compound, space group, method, remark, energy of mixing from TiO and TiSe in the P-6m2 structure [meV/atom]
Ti6Se5O, P-62m, DFT-r2SCAN, doubtful: the cell and its end members may not have kept one structure, 176.0
hexagonal Ti₂SeO, P6̄2m, BEEF-vdW, doubtful: the cell and its end members may not have kept one structure, 431.3